Formula	Symmetry	System	Method	Formation energy [eV per atom]
In0.5Ga1.5O3	R-3c	random alloy	r²SCAN	-2.0
NaSbBr$_{4}$	C2/c	-	r2SCAN+rVV10	-1.0
Zn3Se2S	Cc	-	r²SCAN	-0.9
UAg$_{2}$LiCl$_{8}$	P2/m	-	r2SCAN+rVV10	-1.5
WO$_{0.744}$S$_{1.256}$	R3m	random alloy	r2SCAN+rVV10	-1.3
V$_{3}$BiSr$_{2}$O$_{11}$	P$\bar{1}$	-	r²SCAN	-2.7
Gd$_{2}$PbBr$_{2}$	P$\bar{3}$m1	-	r2SCAN+rVV10	-1.4
AgInSe$_{1.8}$Te$_{0.2}$	I$\bar{4}$2d	random alloy	r2SCAN+rVV10	-0.5
Co0.5Ni1.5B	I4/mcm	random alloy	r²SCAN	-0.2
Zn4(P2S6)3	C2/m	-	r2SCAN+rVV10	-0.4
Ti0.75V0.25Al3	I4/mmm	random alloy	r²SCAN	-0.4
Nb$_{0.5}$V$_{1.5}$B$_{3}$	Cmcm	random alloy	r²SCAN	-0.8
CuIrSr$_{2}$	R3m	-	r2SCAN+rVV10	-0.2
PtCu2.25Fe0.75	Pm-3m	random alloy	r²SCAN	-0.1
CuZrF$_{6}$ (copper(II) hexafluorozirconate)	P$\bar{1}$	-	r²SCAN	-3.2
C14H10MnN6Ni	C2/m	-	r2SCAN+rVV10	0.0